First-principles data

According to r²SCAN, Ba(SCN)Cl (P2_1/m, monoclinic) has a shear modulus G of 14 GPa and a Young's modulus of 35 GPa.